Simulation summary

amorphous InGaZnO4, Zn atom (bonded to 4 O at 1.91 to 2.14 Å), defect-free, quenched sample 1 by LAK on r2SCAN geometries (remark: such values missed their lab check; a learned potential made the glass) → ⁶⁷Zn NMR quadrupolar coupling parameter C_Q 25.5 MHz